{"formula": "dissociation of adsorbed CH3OH into adsorbed CH2OH and H on Ru(10-15) with 1.8 preadsorbed ethylbenzene molecules per nm²", "case": "1.69 nm² cell, PhEt: ethylbenzene", "xc": "rev-vdW-DF2", "C-H distance in the transition state (breaking bond) [Å]": 1.46, "magnitude of the transition state's imaginary frequency (rigid slab) [cm-1]": 923, "net Bader charge on the adsorbate in the transition state [e]": -0.19, "zero-point correction to the forward barrier [eV]": -0.17}